First-principles data

With LAK on r2SCAN geometries, we obtain for a Zn atom (bonded to 3 O at 1.81 to 2.04 Å) in a-InGaZnO4 at a low density of 5.53 g/cm³ (pristine, quenched model 3) (remark: such values missed their lab check; a learned potential made the glass) a C_Q(⁶⁷Zn) of 53.7 MHz.